First-principles data

Zr3Ta3Al2C4 [P3m1], neutral C vacancy (site 4 of 4), 36-atom cell | DFT (r2SCAN) | DOS within ~0.4 eV of EF: 0.349 states/eV per atom
CaNb3O6 [Immm], Cl substituting for O (site 3 of 3), 1 in 24 | WC | DOS within ~0.4 eV of EF: 0.378 states/eV per atom